Y-Cu-Ag compound Y₅Cu₄Ag in P4/mmm, No. 123 by DFT (r2SCAN) -> elastic constant (C11) 121 GPa, elastic constant (C12) 49.4 GPa, elastic constant (C13) 51.8 GPa, elastic constant (C33) 120 GPa, elastic constant (C44) 36.3 GPa, elastic constant (C66) 36.1 GPa
Sc-Ir-Pt compound ScIrPt₂ in P4/mmm, No. 123 by DFT (r2SCAN) -> elastic constant (C11) 357 GPa, elastic constant (C12) 174 GPa, elastic constant (C13) 172 GPa, elastic constant (C33) 370 GPa, elastic constant (C44) 158 GPa, elastic constant (C66) 149 GPa
V-Fe-Co compound V₆Fe₅Co in Immm, No. 71 by DFT (r2SCAN) -> elastic constant (C11) 260 GPa, elastic constant (C12) 78.6 GPa, elastic constant (C13) 53.2 GPa, elastic constant (C22) 226 GPa, elastic constant (C23) 80.4 GPa, elastic constant (C33) 251 GPa
Sc₇NBr₁₂ in R3̄, No. 148 by r2SCAN+rVV10 -> elastic constant (C11) 62.4 GPa, elastic constant (C12) 16.2 GPa, elastic constant (C13) 15.8 GPa, elastic constant (C33) 68.2 GPa, elastic constant (C44) 23.5 GPa, elastic constant (C14) -0.2 GPa
BaNiB2O5 in P1 by r2SCAN+U -> elastic constant (C24) -13.2 GPa, elastic constant (C25) -1.6 GPa, elastic constant (C26) -1.8 GPa, elastic constant (C34) 2.1 GPa, elastic constant (C35) -19.0 GPa, elastic constant (C36) -3.2 GPa
Ti-Cr-Ga compound TiCr₅Ga₂ in P4̄m2, No. 115 by DFT (r2SCAN) -> elastic constant (C11) 208 GPa, elastic constant (C12) 37.4 GPa, elastic constant (C13) 49.7 GPa, elastic constant (C33) 176 GPa, elastic constant (C44) 74.3 GPa, elastic constant (C66) 75.3 GPa
barium terbium telluride BaTb₂Te₄ in Pnma, No. 62 by r2SCAN+rVV10 -> elastic constant (C11) 70.6 GPa, elastic constant (C12) 26.0 GPa, elastic constant (C13) 28.5 GPa, elastic constant (C22) 76.0 GPa, elastic constant (C23) 33.2 GPa, elastic constant (C33) 77.4 GPa
ordered Ba₀.₅Sr₁.₅In in Pmc2₁, No. 26 by DFT (r2SCAN) -> elastic constant (C44) 6.6 GPa, elastic constant (C55) 11.9 GPa, elastic constant (C66) 16.3 GPa
HoHg3 in P63/mmc by DFT (r2SCAN) -> elastic constant (C11) 91.2 GPa, elastic constant (C12) 65.5 GPa, elastic constant (C13) 53.9 GPa, elastic constant (C33) 121 GPa, elastic constant (C44) 20.9 GPa
cobalt palladium selenide CoPdSe₄ in P2/m, No. 10 by r2SCAN+rVV10 -> elastic constant (C11) 69.2 GPa, elastic constant (C12) 38.4 GPa, elastic constant (C13) 45.5 GPa, elastic constant (C22) 153 GPa, elastic constant (C23) 55.9 GPa, elastic constant (C33) 179 GPa
lanthanum magnesium titanium oxide La₃MgTi₄O₁₂ in P1, No. 1 by r2SCAN+U -> elastic constant (C11) 237 GPa, elastic constant (C12) 130 GPa, elastic constant (C13) 110 GPa, elastic constant (C22) 290 GPa, elastic constant (C23) 127 GPa, elastic constant (C33) 285 GPa
Nb2Ru5GaB2 in P4/mbm by DFT (r2SCAN) -> elastic constant (C11) 462 GPa, elastic constant (C12) 194 GPa, elastic constant (C13) 181 GPa, elastic constant (C33) 466 GPa, elastic constant (C44) 147 GPa, elastic constant (C66) 161 GPa
barium copper silver arsenide Ba₂Cu₃AgAs₄ in P4̄m2, No. 115 by DFT (r2SCAN) -> elastic constant (C11) 107 GPa, elastic constant (C12) 62.4 GPa, elastic constant (C13) 53.6 GPa, elastic constant (C33) 110 GPa, elastic constant (C44) 47.9 GPa, elastic constant (C66) 30.8 GPa
AgPd(SO₄)₂ in P1̄, No. 2 by DFT (r2SCAN) -> elastic constant (C44) 27.3 GPa, elastic constant (C55) 23.8 GPa, elastic constant (C66) 26.4 GPa, elastic constant (C14) 7.0 GPa, elastic constant (C15) -2.6 GPa, elastic constant (C16) 4.3 GPa
Sc-Rh compound Sc₄Rh in I4/m, No. 87 by DFT (r2SCAN) -> elastic constant (C16) 21.3 GPa
Ca-Au-Sn compound Ca₃AuSn₂ in P4/mmm, No. 123 by DFT (r2SCAN) -> elastic constant (C11) 76.6 GPa, elastic constant (C12) 25.3 GPa, elastic constant (C13) 34.0 GPa, elastic constant (C33) 86.6 GPa, elastic constant (C44) 29.5 GPa, elastic constant (C66) 22.0 GPa
lanthanum bismuth arsenide La₆BiAs₅ in C2/m, No. 12 by r2SCAN+rVV10 -> elastic constant (C11) 120 GPa, elastic constant (C12) 35.5 GPa, elastic constant (C13) 47.8 GPa, elastic constant (C22) 120 GPa, elastic constant (C23) 47.8 GPa, elastic constant (C33) 107 GPa
Ba2MgAgZn2 in Ibam by DFT (r2SCAN) -> elastic constant (C11) 32.8 GPa, elastic constant (C12) 20.1 GPa, elastic constant (C13) 23.8 GPa, elastic constant (C22) 29.4 GPa, elastic constant (C23) 18.5 GPa, elastic constant (C33) 31.4 GPa
manganese selenide Mn₃Se₄ in P1̄, No. 2 by DFT (r2SCAN) -> elastic constant (C45) -1.8 GPa, elastic constant (C46) 5.1 GPa, elastic constant (C56) -0.6 GPa
Cu2ZnSiSe3S in Cm by DFT (r2SCAN) -> elastic constant (C11) 124 GPa, elastic constant (C12) 38.3 GPa, elastic constant (C13) 61.6 GPa, elastic constant (C22) 131 GPa, elastic constant (C23) 61.5 GPa, elastic constant (C33) 103 GPa
Ti-Nb-Sn compound Ti₃Nb₂Sn in Cmmm, No. 65 by DFT (r2SCAN) -> elastic constant (C11) 209 GPa, elastic constant (C12) 82.5 GPa, elastic constant (C13) 112 GPa, elastic constant (C22) 219 GPa, elastic constant (C23) 111 GPa, elastic constant (C33) 174 GPa
titanium nickel palladium arsenide Ti₃NiPd₃As₄ in Pm, No. 6 by DFT (r2SCAN) -> elastic constant (C11) 176 GPa, elastic constant (C12) 106 GPa, elastic constant (C13) 97.6 GPa, elastic constant (C22) 207 GPa, elastic constant (C23) 122 GPa, elastic constant (C33) 248 GPa
C₁₆H₁₀O₁₀Zn₂ in P1̄, No. 2 by r2SCAN+rVV10 -> elastic constant (C45) -3.8 GPa, elastic constant (C46) 8.5 GPa, elastic constant (C56) 2.3 GPa
yttrium iron rhodium silicide YFeRhSi₂ in I4̄m2, No. 119 by DFT (r2SCAN) -> elastic constant (C11) 240 GPa, elastic constant (C12) 107 GPa, elastic constant (C13) 82.4 GPa, elastic constant (C33) 194 GPa, elastic constant (C44) 94.6 GPa, elastic constant (C66) 81.8 GPa